Simulation summary

Q: What does HSE give for a neutral V_Ta center (site 3 of 3) in Hf3Ta3NbC7 (space group P1) (supercell of 28 atoms)?
A: The near-Fermi-level density of states (DOS, window half-width ≈ 0.4 eV) is 0.165 states/eV per atom.

Q: What does HSE give for a Ga_B center in Pt3B2 (space group R-3c) (site fraction 1/16)?
A: The near-Fermi-level density of states (DOS, window half-width ≈ 0.4 eV) is 0.118 states/eV per atom.

Q: What does GGA-PBEsol give for MnCo3 (space group R-3m) (remark: doubtful)?
A: The near-Fermi-level density of states (DOS, window half-width ≈ 0.4 eV) is 1.433 states/eV per atom, the spin polarization around the Fermi energy is 36.68 %, the Voigt–Reuss–Hill shear modulus is 142.9 GPa, the polycrystalline Young's modulus (Hill) is 351.6 GPa, the elastic stiffness coefficient c11 is 431.1 GPa and the elastic stiffness coefficient c12 is 128.0 GPa.

Task: estimate the optPBE-vdW result for a Ge_P center in AgCuPS4 (space group I-4) (site fraction 1/5).
Answer: near-Fermi-level density of states (DOS, window half-width ≈ 0.4 eV) 0.619 states/eV per atom

Task: estimate the GGA-PBEsol result for Hg substituting for Ag in Cr2AgS4 (space group I41/amd) (1 in 4).
Answer: near-Fermi-level density of states (DOS, window half-width ≈ 0.4 eV) 0.396 states/eV per atom, spin polarization around the Fermi energy 83.61 %, net spin magnetisation per cell 21.07 μB and largest local magnetic moment (spin contribution) 2.624 μB

Q: What does GGA-PBEsol give for Mn10FeOs (space group P1)?
A: The near-Fermi-level density of states (DOS, window half-width ≈ 0.4 eV) is 1.292 states/eV per atom, the Voigt–Reuss–Hill shear modulus is 157.3 GPa, the polycrystalline Young's modulus (Hill) is 405.6 GPa, the ω_max(Γ) of the simulation cell is 326.0 cm-1, the ΔE_mix vs. Cm Mn5Fe and Cm Mn5Os is -5.231 meV per atom and the Poisson's ratio (Voigt–Reuss–Hill average) is 0.289.

Q: What does GGA-PBEsol give for an Al_Co center (10-fold site) in ThCo9Si2 (space group I41/amd) (site fraction 1/18)?
A: The near-Fermi-level density of states (DOS, window half-width ≈ 0.4 eV) is 1.217 states/eV per atom, the spin polarization around the Fermi energy is -32.40 %, the net spin magnetisation per cell is 12.14 μB and the largest local magnetic moment (spin contribution) is 0.966 μB.

Q: What does SG4 give for Si substituting for C in Hf4GeC2P (space group P-6m2) (1 in 8)?
A: The near-Fermi-level density of states (DOS, window half-width ≈ 0.4 eV) is 0.320 states/eV per atom.

Q: What does HSE give for La2Y2Ge2O (space group I4/mmm) (remark: doubtful: the average over energy may be far from the value at the Fermi level itself, and can even change the other way)?
A: The near-Fermi-level density of states (DOS, window half-width ≈ 0.4 eV) is 0.638 states/eV per atom.

Task: estimate the SOGGA result for NbW2Mo8 (space group C2/m).
Answer: near-Fermi-level density of states (DOS, window half-width ≈ 0.4 eV) 0.562 states/eV per atom

Task: estimate the GGA-PBEsol result for a La_Sc center (13-fold site) in Sc5P4O (space group I4) (site fraction 1/15).
Answer: near-Fermi-level density of states (DOS, window half-width ≈ 0.4 eV) 0.221 states/eV per atom

Q: What does GGA-PBEsol give for Cr substituting for Ti (site 2 of 2) in HfTi2RuO8 (space group Pmmm) (1 in 6) (remark: not the ground state; doubtful: the cell isn't fully relaxed)?
A: The near-Fermi-level density of states (DOS, window half-width ≈ 0.4 eV) is 0.380 states/eV per atom, the spin polarization around the Fermi energy is -8.86 %, the net spin magnetisation per cell is 7.368 μB and the largest local magnetic moment (spin contribution) is 2.151 μB.

Q: What does GGA-PBEsol give for a Fe_Si center in Co2Si (dicobalt silicide) (space group Pnma) (Fe doping level: 12.5%)?
A: The near-Fermi-level density of states (DOS, window half-width ≈ 0.4 eV) is 0.985 states/eV per atom, the spin polarization around the Fermi energy is -4.94 %, the net spin magnetisation per cell is 9.271 μB and the largest local magnetic moment (spin contribution) is 2.398 μB.

Task: estimate the GGA-PBEsol result for a Sc_Hf center in Hf2Pt9Zn (space group P4/mmm) (site fraction 1/8).
Answer: near-Fermi-level density of states (DOS, window half-width ≈ 0.4 eV) 0.528 states/eV per atom

Task: estimate the r²SCAN result for a neutral V_Ru center in ScZrRuAg (space group P4mm) (supercell of 32 atoms).
Answer: near-Fermi-level density of states (DOS, window half-width ≈ 0.4 eV) 0.757 states/eV per atom

Q: What does r²SCAN give for a Ga_In center (site 1 of 2) in InSb (indium antimonide) (space group Cmcm) (Ga doping level: 8.33%) (remark: doubtful: the k-mesh, or the interpolation on it, may be too coarse)?
A: The near-Fermi-level density of states (DOS, window half-width ≈ 0.4 eV) is 0.371 states/eV per atom.

Q: What does HISS give for a neutral C-on-N antisite (site 3 of 3) in Hf4ZrC2N3 (space group I4mm) (50-atom cell)?
A: The near-Fermi-level density of states (DOS, window half-width ≈ 0.4 eV) is 0.192 states/eV per atom.

Q: What does GGA-PBEsol give for eta2-AlCu?
A: The near-Fermi-level density of states (DOS, window half-width ≈ 0.4 eV) is 0.207 states/eV per atom.

Q: What does SCAN+rVV10 give for Hf6PtSn (space group Pm-3)?
A: The near-Fermi-level density of states (DOS, window half-width ≈ 0.4 eV) is 0.884 states/eV per atom.

Q: What does r²SCAN give for a B_C center (site 4 of 4) in Hf5Ta2C7 (space group C2/m) (site fraction 1/21)?
A: The near-Fermi-level density of states (DOS, window half-width ≈ 0.4 eV) is 0.207 states/eV per atom.

Q: What does GGA-PBEsol give for a neutral V_O center in LaIrCoO6 (space group P312) (supercell of 27 atoms)?
A: The near-Fermi-level density of states (DOS, window half-width ≈ 0.4 eV) is 0.655 states/eV per atom, the spin polarization around the Fermi energy is -12.64 %, the net spin magnetisation per cell is 5.471 μB and the largest local magnetic moment (spin contribution) is 0.766 μB.

Task: estimate the r2SCAN+D3(BJ)-ATM result for N substituting for O in LaYSbO2 (space group I4mm) (1 in 10).
Answer: near-Fermi-level density of states (DOS, window half-width ≈ 0.4 eV) 0.168 states/eV per atom

Q: What does rev-vdW-DF2 give for a neutral Zr-on-Sb antisite in Zr6GeSb2 (space group P31m) (27-atom cell)?
A: The near-Fermi-level density of states (DOS, window half-width ≈ 0.4 eV) is 0.760 states/eV per atom.

Task: estimate the AM05 result for TiMoPd6 (space group Pmm2).
Answer: near-Fermi-level density of states (DOS, window half-width ≈ 0.4 eV) 0.688 states/eV per atom

Q: What does GGA-PBEsol give for a Sn_Ti center (14-fold site) in Ti4GeN2 (space group Cmcm) (site fraction 1/24)?
A: The near-Fermi-level density of states (DOS, window half-width ≈ 0.4 eV) is 0.507 states/eV per atom.

Task: estimate the vdW-DF-cx result for Nb4InGaB2 (space group P-6m2).
Answer: near-Fermi-level density of states (DOS, window half-width ≈ 0.4 eV) 0.339 states/eV per atom

Task: estimate the r²SCAN result for a neutral W vacancy (site 2 of 2) in VW4Si10 (space group Fmmm) (45-atom cell).
Answer: near-Fermi-level density of states (DOS, window half-width ≈ 0.4 eV) 0.243 states/eV per atom

Q: What does rev-vdW-DF2 give for a neutral Sr-on-Sn antisite (8-fold site) in Sr5Au2Sn5 (space group C2/m) (36-atom cell) (remark: doubtful: a label or description may not fit the structure that was computed)?
A: The near-Fermi-level density of states (DOS, window half-width ≈ 0.4 eV) is 0.508 states/eV per atom.

Q: What does r2SCAN+SOC give for Ta3Ti2C5 (space group R-3m)?
A: The near-Fermi-level density of states (DOS, window half-width ≈ 0.4 eV) is 0.279 states/eV per atom.

Task: estimate the r²SCAN result for In substituting for Ag in DyAgCu4 (space group F-43m) (1 in 4) (remark: doubtful: the cells may be in different spin or electronic states, so their differences needn't come from the stated change).
Answer: near-Fermi-level density of states (DOS, window half-width ≈ 0.4 eV) 0.767 states/eV per atom, spin polarization around the Fermi energy -43.81 %, net spin magnetisation per cell 20.25 μB and largest local magnetic moment (spin contribution) 4.805 μB

Q: What does GGA-PBEsol give for an atomically thin sheet of Hf3ZrTiSe9Cl (middle impurity pair)?
A: The near-Fermi-level density of states (DOS, window half-width ≈ 0.4 eV) is 0.349 states/eV per atom and the energy of the pair relative to the two isolated defects is 0.275 eV.

Q: What does r²SCAN give for Cu substituting for Si in B20 NiSi (space group P213) (1 in 16)?
A: The near-Fermi-level density of states (DOS, window half-width ≈ 0.4 eV) is 0.285 states/eV per atom.